compound, system, theory, remark, minimum Cl-Sr distance between adsorbate Cl and surface Sr [Å], minimum B-O distance between adsorbate B and surface O [Å], largest Δd(B-Cl) on adsorption [Å]
"BCl3 adsorbed on hydroxylated tetragonal SrTiO3(001), SrO-ended, with 3.3 OH that bridge two Sr and 3.3 lattice OH per nm²", "coverage 0.83 per nm², intact", r2SCAN+rVV10, "the real surface's reconstruction is left out; the surface is metastable, as it has a lower form; at best metastable, as a reacted form is lower in r2SCAN+rVV10; a bond of the surface opens", 2.94, 1.36, 0.215